DFT results

compound, symmetry, functional, calculated density [g cm⁻³], signed distance to the hull of all other phases (positive above) [meV atom⁻¹], cohesion energy [eV per atom], density of states at the Fermi level [per eV per atom]
Fe2 Ga2 Ge3, I4/mmm, DFT-r2SCAN, 7.00, 324, 3.55, 0.37